{"formula": "α-Al₂O₃", "sg": "R-3c, #167", "case": "substitutional Bi on the Al site, spin magnetic moments of 0 and 1 μB in charge states 0 and -1, respectively", "xc": "DD-r²SCAN", "remark": "such barriers missed their lab check, and real ones can be far lower", "Marcus capture barrier (electron capture at charge 0) [eV]": 0.02}
{"formula": "bixbyite In2O3", "sg": "Ia-3", "case": "Ru on In's site, on the In site with 6 O neighbours at a mean 2.18 Å, net spin 3 μB at charge +2 and 2 μB at charge +1", "xc": "DFT (r2SCAN)", "remark": "such barriers missed their lab check, and real ones can be far lower", "Marcus capture barrier (electron capture at charge +2) [eV]": 0.00}
{"formula": "α-quartz SiO2", "sg": "P3221", "case": "P on Si's site next to interstitial H, net spin 0 μB at charge +2 and 1 μB at charge +1", "xc": "DFT (r2SCAN)", "remark": "a lower electronic state was found; it has rearranged away from the named sites; one charge is never the lowest (negative U); the pair isn't bound at some charges; the carrier changes its orbital on the way; one vibration describes it poorly; from an extrapolated curve; such barriers missed their lab check, and real ones can be far lower", "Marcus capture barrier (electron capture at charge +2) [eV]": 0.02, "Marcus capture barrier (hole capture at charge +1) [eV]": 0.13}
{"formula": "hexagonal La2O3", "sg": "P-3m1", "case": "Cr(La) center, spin state with total moment 3 μB for defect charge 0 and 4 μB for defect charge -1", "xc": "HISS", "remark": "one vibration describes it poorly; the host also self-traps holes; such barriers missed their lab check, and real ones can be far lower", "Marcus capture barrier (hole capture at charge -1) [eV]": 0.25}
{"formula": "zircon-type HfSiO4", "case": "Ti(Hf) center, spin state with total moment 1 μB for defect charge -1 and 2 μB for defect charge -2", "xc": "HISS", "remark": "the carrier changes its orbital on the way; such barriers missed their lab check, and real ones can be far lower", "Marcus capture barrier (electron capture at charge -1) [eV]": 0.00}
{"formula": "cubic InP", "sg": "F-43m", "case": "P(In) center, spin state with total moment 0 μB for defect charge +2 and 1 μB for defect charge +1", "xc": "DD-r²SCAN", "remark": "such barriers missed their lab check, and real ones can be far lower", "Marcus capture barrier (electron capture at charge +2) [eV]": 0.01, "classical capture barrier from the configuration-coordinate curves (hole capture at charge +1) [eV]": 0.08, "Marcus capture barrier (hole capture at charge +1) [eV]": 0.16}
{"formula": "4H-SiC", "sg": "P63mc", "case": "As on Si's site next to a vacancy of Si, on the hexagonal site of Si and the quasi-cubic site of Si, net spin 3 μB at charge 0 and 2 μB at charge -1, in a metastable form at charge -1", "xc": "HISS", "remark": "the same atoms are lower as another defect; the spin is unsure; other motions may carry the capture; the carrier moves to other atoms on the way, and a lower barrier may exist; such barriers missed their lab check, and real ones can be far lower", "Marcus capture barrier (electron capture at charge 0) [eV]": 0.66}
{"formula": "rutile TiO2", "sg": "P4_2/mnm", "case": "V(Ti) center, total magnetic moment 1 μB for q = -1 and 0 μB for q = -2, metastable configuration at q = -2", "xc": "DD-r²SCAN", "remark": "one charge is never the lowest (negative U); depends on the cell's size; the host also self-traps holes; such barriers missed their lab check, and real ones can be far lower", "Marcus capture barrier (hole capture at charge -2) [eV]": 0.01}
{"formula": "diamond cubic Si", "case": "Al(Si)-Ga(Si), spin state with total moment 0 μB for defect charge 0 and 1 μB for defect charge -1", "xc": "HISS", "remark": "such barriers missed their lab check, and real ones can be far lower", "Marcus capture barrier (electron capture at charge 0) [eV]": 0.13, "Marcus capture barrier (hole capture at charge -1) [eV]": 0.06}
{"formula": "zinc-blende CdTe", "sg": "F-43m", "case": "Sb(Cd) center, spin state with total moment 0 μB for defect charge +1 and 1 μB for defect charge 0", "xc": "hybrid DFT (HSE06)", "remark": "one vibration describes it poorly; from an extrapolated curve; such barriers missed their lab check, and real ones can be far lower", "Marcus capture barrier (electron capture at charge +1) [eV]": 0.12}
{"formula": "ordered Hf0.5Zr0.5O2", "sg": "Pc", "case": "Si(Hf)-V(O), O site, CN = 2 Hf + 1 Zr, ⟨d⟩ = 2.11 Å, M = 0 μB (q = +2) and 1 μB (q = +1)", "xc": "DD-r²SCAN", "remark": "one charge is never the lowest (negative U); such barriers missed their lab check, and real ones can be far lower", "Marcus capture barrier (electron capture at charge +2) [eV]": 0.06}
{"formula": "zinc-blende GaP", "sg": "F-43m", "case": "vacancy of P, net spin 1 μB at charge -2 and 0 μB at charge -3", "xc": "DD-r²SCAN", "remark": "one charge is never the lowest (negative U); the same atoms are lower as another defect; other motions may carry the capture; the carrier changes its orbital on the way; such barriers missed their lab check, and real ones can be far lower", "Marcus capture barrier (hole capture at charge -3) [eV]": 1.50}
{"formula": "β-Ga2O3", "sg": "C2/m", "case": "Bi(Ga) center, Ga site, CN = 6 (O), d_avg = 2.00 Å, M = 0 μB (q = +2), 1 μB (q = +1)", "xc": "DFT (r2SCAN)", "remark": "such barriers missed their lab check, and real ones can be far lower", "Marcus capture barrier (electron capture at charge +2) [eV]": 0.17}
{"formula": "monoclinic ZrO2", "sg": "P2_1/c", "case": "Sr(Zr) center, total magnetic moment 0 μB for q = 0 and 1 μB for q = -1, metastable configuration at q = -1", "xc": "hybrid DFT (HSE06)", "remark": "one charge is never the lowest (negative U); the carrier changes its orbital on the way; one vibration describes it poorly; the host also self-traps holes; from an extrapolated curve; such barriers missed their lab check, and real ones can be far lower", "Marcus capture barrier (hole capture at charge -1) [eV]": 0.17}
{"formula": "β-Si3N4", "sg": "P6_3/m", "case": "B(Si)-C(Si), total magnetic moment 1 μB for q = 0 and 0 μB for q = -1, metastable configuration at q = -1", "xc": "DD-r²SCAN", "remark": "the pair isn't bound at some charges; such barriers missed their lab check, and real ones can be far lower", "Marcus capture barrier (hole capture at charge -1) [eV]": 0.44}
{"formula": "cubic Y2O3", "case": "Ge(Y) center, Y site type: 6 × O at mean 2.28 Å, spin polarization 0 μB at q = -1 and 1 μB at q = -2, metastable minimum used for q = -1", "xc": "hybrid DFT (HSE06)", "remark": "one vibration describes it poorly; the host also self-traps holes; from an extrapolated curve; such barriers missed their lab check, and real ones can be far lower", "Marcus capture barrier (hole capture at charge -2) [eV]": 1.82}